Calculated properties

transition-state theory on r2SCAN+rVV10 run on a-SiO2 with an OH site density of 4.1 sites/nm², reaction O-[C6H15Si]* + MoO2Cl2 → O-MoOCl2(O[C6H15Si])* at a full inhibitor layer of butyl(dimethylamino)dimethylsilane (bound by SiMe2(nBu)(NMe2) + H* → SiC6H15* + C2H7N; 2.1 per nm²), 1.45 nm² surface unit cell, gas-phase pressure of 10 Pa (remark: not checked against measurements; one patch of a glass that a learned potential made; the slab has a lower form; with estimated vibrations) finished: log10 A (s⁻¹), reaction from the adsorbed state, 400 °C = 12.3, log10 of the first-order rate constant for reaction of the adsorbed species, in s⁻¹, at 400 °C = -1.2
transition-state theory on r2SCAN+rVV10 run on bare W(110), reaction AlEt3 → AlEt2* + Et* (AlEt3 = triethylaluminium), 1.13 nm² cell, gas at 10 Pa (remark: this method missed its lab check on sticking probabilities; a lower path may exist; a lower, reacted state exists; the saddle may be that of another motion) finished: log10 A (s⁻¹), reaction from the adsorbed state, 250 °C = 12.7, log10 of the first-order rate constant for reaction of the adsorbed species, in s⁻¹, at 250 °C = 12.4
transition-state theory on r2SCAN+rVV10 run on clean (0001) surface of ruthenium, reaction [CH3O3S]* + Ru(EtCp)2 → EtCp* + [CH3O3S]Ru(EtCp)* (Ru(EtCp)2 = bis(ethylcyclopentadienyl)ruthenium) at a full inhibitor layer of methanesulfonic acid (bound by MeSO3H → CH3SO3* + ½ H2; 5.7 per nm²), less one molecule per cell,, 1.57 nm² surface unit cell, gas-phase pressure of 10 Pa (remark: not checked against measurements; from a constrained structure, not a true saddle; with estimated vibrations) finished: log10 A (s⁻¹), reaction from the adsorbed state, 250 °C = 12.8, log10 of the first-order rate constant for reaction of the adsorbed species, in s⁻¹, at 250 °C = -59.5
transition-state theory on r2SCAN+rVV10 run on a-Si3N4 slab terminated by NH2 (4.3 nm⁻²) and NH (4.3 nm⁻²), reaction [C2H3O2]* + Mo(C6H6)2 → [C2H3O2]Mo(C6H6)* + C6H6 at a full inhibitor layer of acetic acid (bound by AcOH + NH2* → C2H3O2* + NH3; 4.3 per nm²), 1.16 nm² surface unit cell, gas-phase pressure of 10 Pa (remark: not checked against measurements; from a constrained structure, not a true saddle; its edge-sharing tetrahedra may be unusually reactive; one patch of a glass that a learned potential made; the slab has a lower form; the true top may be higher; with estimated vibrations) finished: log10 A (s⁻¹), reaction from the adsorbed state, 250 °C = 12.2, log10 of the first-order rate constant for reaction of the adsorbed species, in s⁻¹, at 250 °C = 4.7